First-principles data

| Formula | Symmetry | Theory | Result |
|---|---|---|---|
| NiIrCo3 | Cm | HSE06 | volume per atom 12.4 Å^3/atom |
| ordered BaZr0.5Hf0.5O3 | P4/mmm | MACE-MPA-0 (machine-learned potential) | volume per atom 15.1 Å^3/atom |
| Zn3HgCsAs3 | Pmm2 | PBEsol | min. optical phonon freq. at Γ (imag. as negative) -55.38 cm⁻¹ |
| ordered Ge0.125Si0.875 | R3 | PBEsol | elastic modulus C33 167.2 GPa; elastic modulus C44 59.26 GPa; Poisson's ratio (Hill) 0.222; hardness (Vickers, empirical estimate) 8.974 GPa; vL (polycrystal) 7.375 km/s; vt (polycrystal) 4.410 km/s |